Computed values

Formula  Case  Theory  Remark  Solution energy (taking up wurtzite BeO and giving off monoclinic HfO2) [eV per Be]
a free-standing (001) film of 6 cation layers cut from polar orthorhombic (Pca21) HfO2  polar axis c, 1×2 cell, with 2 × (OH⁻ added on the positive face and H⁺ added on the negative face), doped with 1 Be for Hf and 1 O vacancy per 52 Å² cell, dopants in the middle layers  r2SCAN+rVV10  not checked against measurements; the doped film is only metastable  2.240